{"formula": "NiSiP2", "sg": "P-4m2", "xc": "r2SCAN", "atomic volume [Å^3/atom]": 16.7}
{"formula": "orthorhombic Cs2CdTe2", "sg": "Ibam, #72", "xc": "r²SCAN+rVV10", "magnetization M [Bohr magnetons per atom]": 0.00}
{"formula": "hexagonal MgAuIn", "sg": "P-62m, #189", "xc": "r2SCAN", "energy width of the hyperbolic regime [eV]": 0.00, "chroma C*": 1, "color coordinate L*": 89, "red–green coordinate a*": 0.00, "CIELAB b*": -1, "lowest of the three principal plasma energies [eV]": 6.40}
{"formula": "Na5AuSe12", "sg": "P21", "xc": "r2SCAN", "high-frequency relative permittivity": 7.10}